Simulation summary

r2SCAN+rVV10 run on Ti5CuBi3 [P63/mcm], (0001) surface finished: surface energy = 1.41 J/m²
DFT (r2SCAN) run on monoclinic PbB2Se4 [#14], (1 0 0) face finished: surface energy = 0.01 J/m²
r2SCAN+rVV10 run on orthorhombic ThOs2SiC [#63], (0 0 1) face finished: surface energy = 2.54 J/m²
r2SCAN+U+rVV10 run on double perovskite barium nickel tungstate, (3 3 1) face (remark: may be polar) finished: surface energy = 1.47 J/m²
DFT (r2SCAN) run on monoclinic Ni5Ge3 [#15], (2 1 -1) face, non-spin-polarized finished: surface energy = 1.64 J/m²
DFT (r2SCAN) run on triclinic In8Cr(PF6)7F6 [#1], (1 1 0) face (remark: perhaps lowered by a distortion) finished: surface energy = 0.14 J/m²
DFT (r2SCAN) run on cubic Sc2RuRh [#225], (3 3 1) face finished: surface energy = 2.17 J/m²
DFT (r2SCAN) run on triclinic Bi15SbO24 [#1], (1 2 -1) face finished: surface energy = 0.19 J/m²
DFT (r2SCAN) run on orthorhombic CsYCdTe3 [#63], (0 1 0) face finished: surface energy = 0.19 J/m²
DFT (r2SCAN) run on tetragonal TiMnGa2 [#123], (3 1 1) face finished: surface energy = 1.59 J/m²
DFT (r2SCAN) run on KBeAsO4 [I-4], (101) surface finished: surface energy = 0.55 J/m²
DFT (r2SCAN) run on cubic NiBeP [#216], (1 0 0) face, non-spin-polarized finished: surface energy = 1.32 J/m²
DFT (r2SCAN) run on tetragonal Zr6Sn2O [#128], (1 1 0) face finished: surface energy = 1.57 J/m²
DFT (r2SCAN) run on HfMo2 [P63/mmc], (10-11) surface finished: surface energy = 2.90 J/m²
r2SCAN+rVV10 run on rhombohedral Ge2Te3 [#166], (0001) face finished: surface energy = 0.19 J/m²
DFT (r2SCAN) run on tetragonal Rh2InGa [#123], (0 0 1) face finished: surface energy = 1.46 J/m²
r2SCAN+rVV10 run on cubic MgPtIn [#216], (1 1 0) face finished: surface energy = 1.17 J/m²
r2SCAN+rVV10 run on monoclinic KAgHfTe3 [#11], (0 0 1) face finished: surface energy = 0.39 J/m²
DFT (r2SCAN) run on Cs2Mg3SnP4 [Cm], (31-1) surface finished: surface energy = 0.40 J/m²
r2SCAN+rVV10 run on orthorhombic Y2GaAs [#63], (0 1 0) face finished: surface energy = 0.96 J/m²
DFT (r2SCAN) run on orthorhombic Pd3Sb [#51], (0 0 1) face finished: surface energy = 1.04 J/m²
DFT (r2SCAN) run on tetragonal Mg2Pt [#140], (1 0 1) face finished: surface energy = 1.21 J/m²
r2SCAN+rVV10 run on tetragonal LaBiOSe2 [#129], (0 0 1) face finished: surface energy = 0.28 J/m²
DFT (r2SCAN) run on trigonal Ca2Bi2Se5 [#164], (0001) face finished: surface energy = 0.04 J/m²
DFT (r2SCAN) run on monoclinic AgCuGeSe3 [#9], (0 1 0) face finished: surface energy = 0.34 J/m²
r2SCAN+rVV10 run on SrGa2Sb2O7 [R32], (10-14) surface finished: surface energy = 0.93 J/m²
DFT (r2SCAN) run on Ti8NiCu3 [P4/mmm], (001) surface, another cut finished: surface energy = 1.88 J/m²
DFT (r2SCAN) run on rhombohedral Pd12Au6Sn [#148], (32-51) face finished: surface energy = 1.30 J/m²
DFT (r2SCAN) run on monoclinic Ga24HfSi5O48 [#10], (1 0 1) face finished: surface energy = 0.85 J/m²
DFT (r2SCAN) run on copper aluminate spinel, (1 0 0) face (remark: may be polar) finished: surface energy = 1.47 J/m²
r2SCAN+rVV10 run on tetragonal CuSbAs2 [#122], (1 1 2) face finished: surface energy = 0.56 J/m²
DFT-PBEsol run on orthorhombic LaAgSi2 [#63], (1 5 0) face finished: surface energy = 1.13 J/m²